Calculated properties

Task: estimate the r2SCAN+rVV10 result for MoFe2Co2 (P-1) (remark: doubtful: it includes the strain energy of another functional's geometry).
Answer: energy of mixing from MoFe4 and MoCo4 in the I4/m structure -42.38 meV/atom

Task: estimate the r2SCAN+rVV10 result for MoFeCo3 (P1) (remark: doubtful: it includes the strain energy of another functional's geometry).
Answer: energy of mixing from MoFe4 and MoCo4 in the I4/m structure 33.56 meV/atom